Calculated properties

copper gallium telluride (CuGa5Te8) in P-42m by r2SCAN+rVV10 -> formation enthalpy -0.4 eV per atom